Simulation summary

Formula, Space group, Case, experiment, Theory, Result
Li4SnSiP4, Amm2, -, -, GGA-PBEsol, a-axis lattice constant 10.36 Å; b 3.225 Å; c-axis lattice parameter 10.79 Å; mass per unit volume 2.750 g/cc; average nearest-neighbour interatomic distance 2.397 Å
GeSi3O8, P3, "biaxial ε∥ = -1%, (0001) plane", -, r2SCAN meta-GGA, a-axis lattice constant 5.015 Å; c-axis lattice parameter 8.747 Å; mass per unit volume 2.483 g/cc; average nearest-neighbour interatomic distance 1.618 Å; minimum first-shell coordination distance d_min of O 1.602 Å; longest O–X distance (X = first-shell neighbor) 1.733 Å
SnGeO2, P4/nmm, "biaxial ε∥ = -3%, (001) plane", -, r2SCAN+rVV10, a-axis lattice constant 3.571 Å; c-axis lattice parameter 9.221 Å; mass per unit volume 6.307 g/cc; average nearest-neighbour interatomic distance 2.110 Å; minimum first-shell coordination distance d_min of Sn 2.166 Å; longest Sn–X distance (X = first-shell neighbor) 2.166 Å
BaSrZrTiO6, Pmmm, -, -, GGA-PBEsol, a-axis lattice constant 4.075 Å; b 5.713 Å; c-axis lattice parameter 5.719 Å; mass per unit volume 5.738 g/cc; average nearest-neighbour interatomic distance 2.160 Å
h-BN, P63/mmc, +2.4% biaxial strain in the (0001) plane, "unstrained BN (hexagonal (h-BN), P63/mmc): a = 2.5, c = 6.6 Å; unstrained BN (hexagonal, P63/mmc): density = 2.27 g/cm³ (theoretical density)", rVV10, a-axis lattice constant 2.580 Å; c-axis lattice parameter 6.682 Å; mass per unit volume 2.140 g/cc; average nearest-neighbour interatomic distance 1.489 Å; minimum first-shell coordination distance d_min of B 1.489 Å; longest B–X distance (X = first-shell neighbor) 1.489 Å
WReS4, P-6m2, -, -, rev-vdW-DF2, a-axis lattice constant 3.181 Å; c-axis lattice parameter 12.21 Å; mass per unit volume 7.736 g/cc; average nearest-neighbour interatomic distance 2.411 Å
δ′-niobium mononitride, P63/mmc, -, "a = 2.968, c = 5.548 Å (hexagonal); NbN (cubic, Fm-3m): density = 8.47 g/cm³ (298 K)", GGA-PBEsol, a-axis lattice constant 2.957 Å; c-axis lattice parameter 5.506 Å; mass per unit volume 8.515 g/cc; average nearest-neighbour interatomic distance 2.193 Å; minimum first-shell coordination distance d_min of Nb 2.193 Å; longest Nb–X distance (X = first-shell neighbor) 2.193 Å
germanium monoselenide, -, two-dimensional (2D) nanosheet, -, GGA-PBEsol, a-axis lattice constant 3.943 Å; b 4.066 Å; average nearest-neighbour interatomic distance 2.503 Å; z_max − z_min of the atomic positions 2.645 Å
HfZrBr4Cl4, P2, -, -, PBE+D3(BJ), a-axis lattice constant 6.338 Å; b 7.652 Å; c-axis lattice parameter 6.444 Å; mass per unit volume 4.040 g/cc; average nearest-neighbour interatomic distance 2.465 Å; angle β between the conventional lattice vectors a and c 105.9 deg
PbAl2TiO6, I-42m, -, -, r2SCAN meta-GGA, a-axis lattice constant 5.241 Å; c-axis lattice parameter 7.346 Å; mass per unit volume 6.667 g/cc; average nearest-neighbour interatomic distance 1.970 Å
ScGaAl2O6, R3, "R3-type order, 75% pairs of dissimilar atoms", -, GGA-PBEsol, a-axis lattice constant 4.987 Å; c-axis lattice parameter 13.35 Å; mass per unit volume 4.583 g/cc; average nearest-neighbour interatomic distance 1.912 Å
Dy2Mn17C3, R-3m, -, -, GGA-PBE, a-axis lattice constant 8.553 Å; c-axis lattice parameter 12.50 Å
WHfS2Te2, P-6m2, +0.5% biaxial strain in the (0001) plane, -, rev-vdW-DF2, a-axis lattice constant 3.540 Å; c-axis lattice parameter 13.03 Å; mass per unit volume 8.003 g/cc; average nearest-neighbour interatomic distance 2.655 Å; minimum first-shell coordination distance d_min of Hf 2.571 Å; longest Hf–X distance (X = first-shell neighbor) 2.571 Å
Pd3Ni3GeSi2, P-6, +2.4% biaxial strain in the (0001) plane, -, GGA-PBEsol, a-axis lattice constant 6.297 Å; c-axis lattice parameter 3.338 Å; mass per unit volume 9.040 g/cc; average nearest-neighbour interatomic distance 2.386 Å; minimum first-shell coordination distance d_min of Si 2.313 Å; longest Si–X distance (X = first-shell neighbor) 2.487 Å
Ga4TeSeS2, P3m1, -, -, PBE+D3(BJ), a-axis lattice constant 3.776 Å; c-axis lattice parameter 15.74 Å; mass per unit volume 4.697 g/cc; average nearest-neighbour interatomic distance 2.448 Å; minimum first-shell coordination distance d_min of Se 2.482 Å; longest Se–X distance (X = first-shell neighbor) 2.482 Å
Au3Cu3Sn2, Amm2, +1.5% axial strain in the [100] direction, -, GGA-PBEsol, a-axis lattice constant 4.404 Å; b 6.027 Å; c-axis lattice parameter 9.973 Å; mass per unit volume 12.79 g/cc; average nearest-neighbour interatomic distance 2.664 Å; minimum first-shell coordination distance d_min of Sn 2.726 Å